First-principles data

- Na3Li3Cl4I2 (P2/m, no. 10), (100) in-plane biaxial strain of +1.5%: DFT-PBEsol average electron effective mass 0.40 m0
- Cu4SiCS6 (C2, no. 5): DFT-PBEsol (remark: doubtful) average electron effective mass 0.83 m0
- Ga3PAs2 (Cm), -2.4% uniaxial strain along [001]: PBE+D3(BJ) average electron effective mass 0.13 m0
- HfSiN2O (P21, no. 4): LDA+U (remark: doubtful) average electron effective mass 3.51 m0
- rhombohedral Ba2BiTaO6, biaxially strained by +2% in the (0001) plane, cell otherwise fixed: DFT (LDA) average electron effective mass 0.48 m0
- Mg6S5Se (P3m1, no. 156), (10-10) in-plane biaxial strain of +1%: DFT-PBEsol average electron effective mass 0.24 m0
- Li2TaSbO6 (R3, no. 146): DFT (LDA) average electron effective mass 0.71 m0
- ordered PbHf0.5Ti0.5O3 (P4/mmm, no. 123): DFT-PBEsol (remark: doubtful) average electron effective mass 0.72 m0
- Ba2TiSnO6 (P4/mmm, no. 123), under an applied pressure of 16 GPa: DFT-PBEsol (remark: doubtful) average electron effective mass 2.72 m0
- LiAuRe2O8 (I-4, no. 82): mBJ average electron effective mass 1.27 m0
- LiAlS2 (R-3m, no. 166): mBJ average electron effective mass 0.54 m0
- ordered Na0.5Li0.5Ta0.5Nb0.5O3 (R3, no. 146), (0001) in-plane biaxial strain of +2.4%: DFT-PBE (remark: doubtful: the result may have an error that comes from the set-up or the analysis) average electron effective mass 1.20 m0
- hexagonal InGaO3 (P63/mmc, no. 194), biaxially strained by +2% in the (0001) plane, cell otherwise fixed: mBJ average electron effective mass 0.30 m0
- Sc2H3Br3 (R32, no. 155): PBE+D3(BJ) average electron effective mass 0.85 m0
- t-HfO2: DFT-r2SCAN average electron effective mass 0.88 m0
- Sc2F3Cl3 (P-6m2, no. 187): r2SCAN+rVV10 average electron effective mass 1.53 m0